When 2H-WS2 (P63/mmc) with As on 6.25% of the S sites (2.3×10²¹ cm⁻³) (bulk layered crystal, periodic array of neutral dopants, at the undoped r2SCAN+rVV10 lattice, no spin-orbit coupling) is calculated with TASK on r2SCAN+rVV10 geometries (remark: not checked against measurements), the penetration of the Fermi level into the valence band of the impurity-free host with as many holes in a uniform negative background is 0.757 eV.
When gaseous Zr(NH2)(NMe2) (name: amido(dimethylamido)zirconium) is calculated with r2SCAN-D4//ωB97X-D3(BJ) (remark: a ground state's spin is unsure), the E(triplet) − E(singlet) is -0.04 eV.